Simulation summary

Formula; Symmetry; Case; Functional; Remark; Result
La2InSi2; Pbam; r2SCAN structure, axes c < a < b; PBEsol + Boltzmann transport with a constant mean free path; "the same calculation in r2SCAN missed its lab check; a component's sign depends on the scattering that is assumed; so anisotropic that a polycrystal's value can lie far from the mean"; "ordinary weak-field Hall coefficient at 295 K (negative if electron-like) (field along a) 2.76 ×10⁻¹⁰ m³/C; ordinary weak-field Hall coefficient at 295 K (negative if electron-like) (field along b) 5.28 ×10⁻¹⁰ m³/C; ordinary weak-field Hall coefficient at 295 K (negative if electron-like) (field along c) 27.1 ×10⁻¹⁰ m³/C; ordinary weak-field Hall coefficient at 295 K (negative if electron-like) (averaged over directions) 11.7 ×10⁻¹⁰ m³/C"
Sc2Pt; #62; r²SCAN geometry, b < a < c setting; PBEsol + Boltzmann transport with a constant relaxation time; "the same calculation in r2SCAN missed its lab check on Hall coefficients for a constant mean free path; so anisotropic that a polycrystal's value can lie far from the mean"; "ordinary weak-field Hall coefficient at 295 K (negative if electron-like) (field along a) -4.30 ×10⁻¹⁰ m³/C; ordinary weak-field Hall coefficient at 295 K (negative if electron-like) (field along b) 5.05 ×10⁻¹⁰ m³/C; ordinary weak-field Hall coefficient at 295 K (negative if electron-like) (field along c) 0.514 ×10⁻¹⁰ m³/C; ordinary weak-field Hall coefficient at 295 K (negative if electron-like) (averaged over directions) 0.424 ×10⁻¹⁰ m³/C"
Pd2Al; #62; r²SCAN geometry, b < a < c setting; LAK + Boltzmann transport with a constant mean free path; "the same calculation in r2SCAN missed its lab check; the mean Hall coefficient's sign depends on the scattering that is assumed"; "ordinary weak-field Hall coefficient at 295 K (negative if electron-like) (field along a) 0.812 ×10⁻¹⁰ m³/C; ordinary weak-field Hall coefficient at 295 K (negative if electron-like) (field along b) -2.08 ×10⁻¹⁰ m³/C; ordinary weak-field Hall coefficient at 295 K (negative if electron-like) (field along c) 0.171 ×10⁻¹⁰ m³/C; ordinary weak-field Hall coefficient at 295 K (negative if electron-like) (averaged over directions) -0.365 ×10⁻¹⁰ m³/C"
ScNi2Si2; #139; crystal structure from r2SCAN; PBEsol + Boltzmann transport with a constant mean free path; the same calculation in r2SCAN missed its lab check; "ordinary weak-field Hall coefficient at 295 K (negative if electron-like) (field along a) 0.982 ×10⁻¹⁰ m³/C; ordinary weak-field Hall coefficient at 295 K (negative if electron-like) (field along c) -0.092 ×10⁻¹⁰ m³/C; ordinary weak-field Hall coefficient at 295 K (negative if electron-like) (averaged over directions) 0.624 ×10⁻¹⁰ m³/C"
Pd2Be; #139; crystal structure from r2SCAN; r2SCAN + Boltzmann transport with a constant mean free path; "this method missed its lab check; a component's sign depends on the scattering that is assumed; the bands' parts of the mean Hall coefficient nearly cancel, so unequal scattering could change even its sign"; "ordinary weak-field Hall coefficient at 295 K (negative if electron-like) (field along a) -0.794 ×10⁻¹⁰ m³/C; ordinary weak-field Hall coefficient at 295 K (negative if electron-like) (field along c) 0.785 ×10⁻¹⁰ m³/C; ordinary weak-field Hall coefficient at 295 K (negative if electron-like) (averaged over directions) -0.267 ×10⁻¹⁰ m³/C"
La2CCl; R-3m; r2SCAN structure; r2SCAN + spin-orbit coupling + Boltzmann transport with a constant mean free path; "the same calculation in r2SCAN missed its lab check; so anisotropic that a polycrystal's value can lie far from the mean"; "ordinary weak-field Hall coefficient at 295 K (negative if electron-like) (field along a) -2.93 ×10⁻¹⁰ m³/C; ordinary weak-field Hall coefficient at 295 K (negative if electron-like) (field along c) -4.84 ×10⁻¹⁰ m³/C; ordinary weak-field Hall coefficient at 295 K (negative if electron-like) (averaged over directions) -3.57 ×10⁻¹⁰ m³/C"
YAuSn; P63mc; r2SCAN structure; PBEsol + Boltzmann transport with a constant relaxation time; "the same calculation in r2SCAN missed its lab check on Hall coefficients for a constant mean free path; the mean Hall coefficient's sign depends on the scattering that is assumed"; "ordinary weak-field Hall coefficient at 295 K (negative if electron-like) (field along a) 75.3 ×10⁻¹⁰ m³/C; ordinary weak-field Hall coefficient at 295 K (negative if electron-like) (field along c) 133 ×10⁻¹⁰ m³/C; ordinary weak-field Hall coefficient at 295 K (negative if electron-like) (averaged over directions) 94.5 ×10⁻¹⁰ m³/C"
YPdSi; #59; r²SCAN meta-GGA geometry, axes labelled b, c, a from longest to shortest; LAK + Boltzmann transport with a constant relaxation time; "the same calculation in r2SCAN missed its lab check on Hall coefficients for a constant mean free path; a component's sign depends on the scattering that is assumed; so anisotropic that a polycrystal's value can lie far from the mean"; "ordinary weak-field Hall coefficient at 295 K (negative if electron-like) (field along a) 3.67 ×10⁻¹⁰ m³/C; ordinary weak-field Hall coefficient at 295 K (negative if electron-like) (field along b) 13.4 ×10⁻¹⁰ m³/C; ordinary weak-field Hall coefficient at 295 K (negative if electron-like) (field along c) 3.19 ×10⁻¹⁰ m³/C; ordinary weak-field Hall coefficient at 295 K (negative if electron-like) (averaged over directions) 6.75 ×10⁻¹⁰ m³/C"